Calculated properties

crystal	symmetry	functional	remark	energy of formation [eV per atom]
Ga3BN2P2	P-4m2, #115	DFT (LDA)	-	-0.44
In2Al2AsBi3	R3m, #160	DFT-PBEsol	-	0.02
Pd5Sn	R32, #155	vdW-DF3-opt2	-	-0.33
MoCo2	Immm, #71	PET-OMat-S (machine-learned potential)	-	0.05
Hg2MnZnS2Se2	Cm, #8	optB88-vdW	not the ground state; doubtful: it includes the strain energy of another functional's geometry	-0.38
LuCdPO	R-3m, #166	MACE-MPA-0 (machine-learned potential)	-	-1.80
CsKPH	P3m1, #156	BEEF-vdW	-	-0.31
Li2PbGeSeS3	Cm, #8	PET-OMat-S (machine-learned potential)	-	-0.80
Zr2S2SeTe	P3m1, #156	r2SCAN+rVV10	-	-1.59
LuCuSn	P63mc, #186	BEEF-vdW	-	-0.50
Ti6Mo3WAl2	I4mm, #107	PET-OMat-S (machine-learned potential)	-	-0.20
GaAl5	P-6m2, #187	SevenNet-l3i5 (machine-learned potential)	-	0.01
CdTl4Sb4Se	R3m, #160	optB88-vdW	doubtful: it includes the strain energy of another functional's geometry	0.08
ZnSnSbP	Cc, #9	LAK	doubtful: it includes the strain energy of another functional's geometry	-0.18
Bi2Sb4O8Te	P-1, #2	BEEF-vdW	-	-1.17
Ti4GaGeN2	P-6m2, #187	AM05	doubtful: it includes the strain energy of another functional's geometry	-1.41
Mo3N	P6322	TM	-	-0.22
CsLiHgS2	I-4m2, #119	RPA@r2SCAN	-	-1.11
Ni4SiAs3	P-6m2, #187	DFT-r2SCAN	-	-0.32
MgCdHgSe3	P3m1, #156	PBEsol+D3	doubtful: it includes the strain energy of another functional's geometry	-0.65
LuSeF	P4/nmm, #129	DFT-PBEsol	-	-2.77
SrCa2AuN	P4/mmm	PET-OMAD-S (machine-learned potential)	-	-0.71
Hf6PtAl2	P-62m, #189	DFT-PBEsol	-	-0.47
Fe5Ga	C2/m, #12	optB88-vdW	doubtful: it includes the strain energy of another functional's geometry	-0.07
Cs3Ag2AuCl6	C2/m, #12	DFT (LDA)	doubtful: it includes the strain energy of another functional's geometry	-1.18
SrZn2GaGe	Imm2, #44	DFT-PBEsol	-	-0.39
YCoZnAl2	I4mm, #107	DFT-HSE06	-	-0.28
InB3PSb3	Pmm2, #25	r2SCAN+rVV10	doubtful: it includes the strain energy of another functional's geometry	0.24
Sr2PtAu	Amm2, #38	PET-OMat-S (machine-learned potential)	-	-0.81
SrAl2TeSe3	Aem2, #39	DFT-PBEsol	-	-1.13
SnGe4	R3m, #160	MS2	-	0.04
HgZn5S4Te2	R3, #146	PET-OMAD-S (machine-learned potential)	-	-0.55